DFT results

Calculations on PbGeTi2O6 [I4mm] (-1% biaxial strain in the (001) plane) with PBE+rVV10L yield a calculated minimum direct energy gap of 2.534 eV.
Calculations on titanium orthosilicate [Ima2, orthorhombic] with MACE-MPA-0 (machine-learned potential) yield a lowest zone-centre optic mode frequency (negative when imaginary) of -82.14 cm⁻¹.
Calculations on Na2Mn3TaO8 [P63mc] with PBE+U yield a max. atomic spin moment ms of 3.930 μB.
With GGA-PBE, we obtain for magnesium fluoride [Pa3̄, cubic] a length of lattice vector a of 5.001 Å, a density ρ of 3.309 g cm⁻³, a mean distance to the closest neighbouring atom of 2.042 Å and a closest interatomic contact involving magnesium of 2.042 Å. In the lab, MgF2 (P42/mnm) shows a density of 3.148 g/cm³ (theoretical density).
Calculations on WIrO₅ [Amm2, orthorhombic] (under biaxial strain of +1.6% in the (001) plane) with r²SCAN yield a volume of 13.5 Å^3/atom.
Calculations on MgNa₄Te₂Cl₂ [I4/mmm, tetragonal] with GGA-PBE yield a calculated minimum direct energy gap of 1.382 eV.
Calculations on an isolated sheet of lead(II) oxide with GGA-PBE yield a valence band maximum below the vacuum level of 4.59 eV.
Calculations on a sheet of ZrSnSe4 with HSE06 yield an electron affinity of 6.24 eV.